{"compound": "NiAs-type MgS", "space_group": "P63/mmc", "method": "r2SCAN-L", "relative total energy (P63mc phase taken as zero) [meV per atom]": 7.02}
{"compound": "InSeBr", "space_group": "P3m1", "method": "LDA", "remark": "doubtful: it includes the strain energy of another functional's geometry", "relative total energy (P63mc phase taken as zero) [meV per atom]": -0.81}
{"compound": "SiC", "space_group": "P3m1", "method": "WC", "relative total energy (P63mc phase taken as zero) [meV per atom]": 1.09}
{"compound": "Te2Se", "space_group": "P-3m1", "method": "HSE06+D3(BJ)", "remark": "doubtful: it includes the strain energy of another functional's geometry", "relative total energy (P63mc phase taken as zero) [meV per atom]": 11.20}